a near-interface Si dangling bond with two O and one Si back-bonds at SiO2 on Si(111) (1.4 Å into the amorphous SiO2 from interface 1, total charge 0, reaction: Si-H + HF → Si-F + H2) was studied in HSE06 + transition-state theory with a kT/h prefactor (remark: one path at one site in one model; an end point may not be fully relaxed; the products have a lower arrangement; not checked against measurements), where its log10(k_reverse [s⁻¹]) at 125 °C, incl. ZPE equals -11.5 and its log10(k_reverse [s⁻¹]) at 400 °C, incl. ZPE equals -1.3.